DFT results

a mean-field microkinetic model on r2SCAN+rVV10//rev-vdW-DF2 (worse than guessing on published processes) predicts that thermal atomic layer deposition of molybdenum on Mo(321) from bis(cyclopentadienyl)molybdenum dihydride with HCOOH as the co-reactant (doses: 10 Pa for 2 s then 100 Pa for 10 s, with 5 s purges) (remark: this model missed its lab check; every site acts as a step edge in the model; the precursor already loosens a ligand as it lands; the model has no sink for the precursor's carbon, so any that stays limits growth; saturation is unsure, as dense layers rebuild the surface; self-limited growth) has a net Mo gain per ALD cycle at a substrate temperature of 400 °C of 2.1 atoms/nm².